First-principles data

r²SCAN+rVV10 run on hydroxylated monoclinic HfO2(001), with 7.6 bridging OH per nm², after replacing 7.6 OH per nm² by Cl, 1.05 nm² cell (remark: from a provisional projection) finished: ⟨ICOHP⟩ of Cl–Hf bonds, added Cl bound to 2 Hf = -3.32 eV, mean ICOBI per Cl–Hf bond, added Cl with 2 Hf neighbors = 0.50